Simulation summary

| Compound | Symmetry | Case | Method | Strain along the (010) plane normal [%] |
|---|---|---|---|---|
| AuGeTe4 | C2/m | +2.4% biaxial strain in the (010) plane | DFT (PBEsol) | -2.472 |